DFT results

## CsNpO8P2 [P-3, trigonal]
r²SCAN results
heat of formation: -2.7 eV atom⁻¹

## C2H6Cd3I6N2O2 [Pnnm]
HSE results
calculated minimum direct band gap: 3.46 eV
calculated Eg (with SOC): 3.18 eV
calculated direct band gap with SOC: 3.30 eV

## Br8MnSn3 [R-3m, rhombohedral]
r2SCAN+U+rVV10 results
largest spin magnetic moment in an atom-centered sphere: 4.58 μ_B

## AgCuF8Hg2 [P-1, triclinic]
r²SCAN results
300 K effective density of valence-band states NV: 4.6e+20 per cm³
energy offset ΔE to the next same-spin valence band: 0.05 eV
E_VBM − E_VBM(opposite spin): 0.14 eV

## CoPuF5 [C2/c]
r2SCAN+U results
energy above the convex hull: 98 meV per atom
crystallographic density Dx: 5.94 g/cc
DFT+SOC formation energy: -3.298 eV atom⁻¹

## Y6P2Te3Se [C2/m]
r2SCAN+rVV10 results
remark: metallic, and in good metals electrons carry most of the heat
ratio of bulk modulus to shear modulus: 1.59
speed of sound (longitudinal): 4.99 km s⁻¹
transverse sound velocity: 2.92 km s⁻¹
Debye sound velocity vD: 3.24 km s⁻¹
ΘD: 326 K
κL,min: 0.69 W/(m·K)

## CaMg2Pt2 [P4/mbm, tetragonal]
r²SCAN results
ρλ figure of merit along the worst transport axis: 21.0 ×10⁻¹⁶ Ω m²

## B3F3Li2O4 [P2_12_12_1, orthorhombic]
r²SCAN results
electron effective mass m*: 0.73 m₀

## ScNi2Ge2Si [I4/mmm]
r²SCAN results
electron occupation of the 4p subshell per germanium atom: 2.8
centroid of the occupied Ge 4p PDOS (EF = 0): -4.20 eV
electron occupation of the 3p subshell per silicon atom: 3.2
centroid of the occupied Si 3p PDOS (EF = 0): -3.61 eV

## FrMn2O4 [P-1, triclinic]
HSE results
calculated minimum direct band gap: 1.88 eV
calculated Eg (with SOC): 1.67 eV

## CGaMnMo [P-6m2, hexagonal]
r²SCAN results
spectral position of the reflectivity minimum: 530 nm
minimum reflectance of the dip: 44 %

## CuS2Y [P-42_1m, tetragonal]
r²SCAN results
EFG tensor eigenvalue Vzz for Y: 3.34 ×10²¹ V/m²
EFG asymmetry parameter η at the Y site: 0.99
EFG tensor eigenvalue Vzz for Cu: 3.71 ×10²¹ V/m²
EFG asymmetry parameter η at the Cu site: 0.00
Cu quadrupolar coupling magnitude: 19.7 MHz
Cu NQR frequency ν_NQR (highest line): 9.87 MHz